r2SCAN meta-GGA gives Sr2HfTiO6 [Fm-3m, No. 225] (at 10 gigapascals) a V/N of 12.3 Å³ per atom.
r2SCAN+D3(BJ) gives C2H2Cl4 [P21/c] (at 1.5 GPa) a lattice parameter along the a axis of 8.499 Å, a unit cell dimension b of 10.13 Å, a c-axis lattice parameter of 11.89 Å, a D_calc of 2.177 g/cc, a ⟨d_NN⟩ of 1.429 Å and a distance from carbon to the closest atom in its first coordination shell of 1.087 Å.
PET-OMat-S (machine-learned potential) predicts that Hf2MnAu9 [P4/mmm, No. 123] (remark: without LO-TO splitting) has a maximum zone-center phonon frequency (no LO-TO splitting) of 137 1/cm.
DFT (PBEsol) gives In3GaP4 [R-3m, No. 166] (at 1.5 gigapascals) a V/N of 19.0 Å³ per atom.
DFT (PBEsol) predicts that L12 TiPt3 [Pm-3m, No. 221] has a mean Fermi speed of 2.447 10⁵ m/s.
HSE06 hybrid DFT gives carborundum [P3m1, No. 156] (+2% equibiaxial strain in (11-20)) a calculated minimum direct band gap of 3.715 eV and a hole effective mass m_h* harmonically averaged over directions of 0.561 m0. In the lab, unstrained SiC (6H, P63mc) shows a hole mass of 1 m_e (single overall value). In the lab, unstrained SiC (cubic, F-43m) shows a smallest direct gap of 6.0 eV (300 K).
PET-OMat-S (machine-learned potential) gives RuAsTe [P21, No. 4] an incompressibility of 120 GPa.
B1WC gives La3CoAlS7 [P63, No. 173] (ferromagnetically ordered) a calculated E_g of 1.66 eV.